r2SCAN ΔSCF predicts that Ta on Si's site in 4H-SiC in P63mc (4H polytype, charge +1, on the Si site with 4 C at 1.88 to 1.89 Å, atom: Si with 4 C at 1.88 to 1.90 Å, 3.2 Å from the defect) (remark: such values missed their lab check; the frozen core may make Si's shifts 10 to 20% too large) has a Si 2p binding energy shift with respect to the corresponding site in the pristine bulk of 0.47 eV, a Si 2p XPS chemical shift vs. the mean of all silicon sites in the defect-free crystal of 0.49 eV, a Si 2p initial-state CLS vs. the equivalent site in defect-free bulk of 0.50 eV and a final-state relaxation contribution to the Si 2p BE shift from the perfect-lattice value at the same site of -0.03 eV. RPBE//r2SCAN+rVV10 gives the reaction C5H14NSi* + H2 → SiMe3(NMe2) + H* at a full inhibitor layer of (dimethylamino)trimethylsilane (bound by SiMe3(NMe2) → SiC5H14N* + ½ H2; 1.9 per nm²) on clean (0001) facet of Ru (1.57 nm² cell) (remark: r2SCAN+rVV10 missed its lab check on layers' densities and losses; a barrierless path may exist) an apparent barrier (transition state vs. separated reactants) of 0.29 eV and a largest E$_{a}$ from a path minimum of 0.90 eV.